{"compound": "gaseous GaH3(OH2)⁺", "system": "doublet, cation of: aquatrihydridogallium", "method": "ωB97X-D3(BJ)", "shortest center-to-ligand Ga-H distance [Å]": 1.523, "largest Ga–H separation between centre and ligand [Å]": 1.652, "distance between Ga and O [Å]": 2.004, "smallest H–Ga–H bond angle [degrees]": 64, "θ_max(H–Ga–H) [degrees]": 139, "smallest ∠(H–Ga–O) [degrees]": 101}
{"compound": "gaseous [GaH2Et]2", "method": "PBE0-D3(BJ)", "shortest Ga–H bond distance between the central atom and a ligand [Å]": 1.546, "longest center-to-ligand Ga-H distance [Å]": 1.752, "Ga-C bond distance, center to ligand [Å]": 1.958, "IAO partial charge of the central Ga atom [e]": 0.51, "q(Ga) of the central atom from Bader analysis [e]": 1.20, "r(M···M) between the two central atoms [Å]": 2.595}
{"compound": "gaseous GaH3(OMe2)⁻", "system": "doublet, in loosely held pieces, anion of: (dimethyl ether)trihydridogallium", "method": "ωB97X-D3(BJ)", "remark": "the ion is at best metastable", "smallest Ga–H separation [Å]": 1.618, "distance between Ga and O [Å]": 4.711}
{"compound": "gaseous GaH3(PMe3)⁺", "system": "doublet, in loosely held pieces, cation of: trihydrido(trimethylphosphine)gallium", "method": "ωB97X-D3(BJ)", "smallest Ga–H separation [Å]": 1.573, "distance between Ga and P [Å]": 2.401}
{"compound": "gaseous GaH2(OEt)⁻", "system": "doublet, anion of: ethoxodihydridogallium", "method": "ωB97X-D3(BJ)", "shortest center-to-ligand Ga-H distance [Å]": 1.614, "largest Ga–H separation between centre and ligand [Å]": 1.627, "distance between Ga and O [Å]": 1.891, "θ(H–Ga–H) [degrees]": 115, "smallest ∠(H–Ga–O) [degrees]": 106, "widest angle at gallium between Ga–H and Ga–O bonds [degrees]": 107}
{"compound": "gaseous GaH3(NHMe2)⁺", "system": "doublet, in loosely held pieces, cation of: (dimethylamine)trihydridogallium", "method": "ωB97X-D3(BJ)", "smallest Ga–H separation [Å]": 1.593, "distance between Ga and N [Å]": 3.814}